formula	symmetry	method	cell volume per atom [A^3/atom]
BaZrAu₂Ga₂ intermetallic	Amm2, No. 38	SevenNet-l3i5 (machine-learned potential)	24
Ba₃OS₂	P3̄m1, No. 164	r2SCAN	29
La₂GdPb₉ intermetallic	P3̄m1, No. 164	SevenNet-l3i5 (machine-learned potential)	30
Li2HfCl6	R-3	SevenNet-l3i5+D3(BJ) (machine-learned potential)	22